Compound & System & Theory & Remark & E_seg vs. slab center (negative favors segregation) [eV per La] \\
\hline
free-standing (100) slab of polar orthorhombic (Pca21) HfO2 with 6 cation layers & polar axis [001], bare (1×2) slab, 2 La on Hf sites and 1 oxygen vacancy per 51 Å², dopants in the 2nd cation layer & PBEsol on r²SCAN+rVV10 geometries & the same calculation in r2SCAN+rVV10 missed its lab check; includes a move of the O vacancy to the surface; the doped film is only metastable with the dopants in the middle & -0.460 \\